According to r2SCAN, cryolite (Na3AlF6) has a bulk elastic modulus of 58 GPa.
According to r²SCAN+U, Fe2V4O13 [P21/c] has a bulk elastic modulus of 43 GPa.